Simulation summary

1. rubidium lithium niobium oxide RbLi4NbO5 (P-1, no. 2): DFT (r2SCAN) average Rb Bader charge 0.83 e, average Li Bader charge 0.88 e, average Nb Bader charge 2.78 e, average O Bader charge -1.43 e
2. Y-Sc-Ga compound YSc2Ga4 (I4/mmm, no. 139): DFT (r2SCAN) bare conduction-electron plasma energy Ep 4.34 eV, unscreened plasma energy (minimum over polarisation directions) 4.22 eV, lowest volume plasmon energy Ep 14.10 eV, solar absorptance at zero transmittance 45 %, T_lum (film thickness 10 nm) 27 %, width of the hyperbolic region 0.00 eV
3. BaGeO2(OH)2 (Cc, no. 9): DFT (r2SCAN) formation energy relative to the convex hull 0.0 meV per atom, cohesive energy Ec 4.71 eV atom⁻¹, density ρ 4.39 g/cc
4. bismuth gallium tungsten oxide BiGaWO6 (P-31c, no. 163): DFT (r2SCAN) principal EFG component Vzz at the Bi site -6.27 ×10²¹ V/m², asymmetry parameter of the electric field gradient at Bi 0.00, Bi NQCC (absolute value) 64.0 MHz, highest Bi NQR frequency 10.7 MHz, principal EFG component Vzz at the Ga site 0.34 ×10²¹ V/m², asymmetry parameter of the electric field gradient at Ga 0.00
5. gadolinium ruthenium silicide GdRuSi (P4/nmm, no. 129): DFT (r2SCAN) principal EFG component Vzz at the Gd site -6.51 ×10²¹ V/m², asymmetry parameter of the electric field gradient at Gd 0.00, Gd NQCC (absolute value) 200 MHz, highest Gd NQR frequency 100 MHz, principal EFG component Vzz at the Ru site 7.62 ×10²¹ V/m², asymmetry parameter of the electric field gradient at Ru 0.00
6. wurtzite LiCl: DFT (r2SCAN) hydrostatic pressure coefficient of the energy gap 140 meV/GPa, computed dE_g/d ln V -3.67 eV, computed dE_g^dir/d ln V -3.67 eV, inverse volume compressibility 26.3 GPa [observed: LiCl (NaCl structure, Fm-3m): bulk modulus = 29.7 GPa (298 K, adiabatic)]
7. Al3O3(PO4) (R3m, no. 160): r2SCAN + spin-orbit coupling Eg (r2SCAN+SOC) 6.28 eV
8. CaY2HfN4 (P2/m): DFT (r2SCAN) minimum Hf–N interatomic distance 2.26 Å, minimum Y–N interatomic distance 2.36 Å, minimum Ca–N interatomic distance 2.41 Å
9. 2H-Gd2Co7: DFT (r2SCAN) first-neighbor distance r(Co–Co) 2.37 Å, minimum Gd–Co interatomic distance 2.91 Å
10. potassium sodium ruthenium bromide KNaRuBr6 (P312, no. 149): hybrid DFT (HSE06) computed band-gap energy 1.60 eV
11. lanthanum indium telluride LaInTe2 (R3m, no. 160): hybrid DFT (HSE06) computed direct band gap 1.86 eV, computed band-gap energy (incl. SOC) 0.70 eV, computed smallest direct gap including spin–orbit coupling (SOC) 1.75 eV
12. Mg-Zn-In compound Mg12Zn2In5 (C2/m, no. 12): DFT (r2SCAN) ρλ along the worst axis 23.0 ×10⁻¹⁶ Ω m²
13. barium chromium tantalum oxide Ba2CrTaO6 (Fm-3m, no. 225): r2SCAN+U rigidity modulus 113 GPa, E-modulus 278 GPa, Poisson's coefficient ν 0.23, density ρ 7.65 g/cc, inverse volume compressibility 173 GPa, universal anisotropy factor AU 0.01
14. Sr2AgSn6 (Amm2): DFT (r2SCAN) rigidity modulus 25.3 GPa, E-modulus 63.3 GPa, Poisson's coefficient ν 0.25, density ρ 6.24 g/cc, inverse volume compressibility 42.5 GPa, universal anisotropy factor AU 0.17
15. ScZr2 (Cmcm): DFT (r2SCAN) ρλ along the worst axis 26.8 ×10⁻¹⁶ Ω m²
16. CsCl-type RuSi: DFT (r2SCAN) rigidity modulus 119 GPa, E-modulus 313 GPa, Poisson's coefficient ν 0.31, density ρ 8.67 g/cc, inverse volume compressibility 281 GPa, universal anisotropy factor AU 1.0 [observed: density = 8.5 g/cm³ (β, B2)]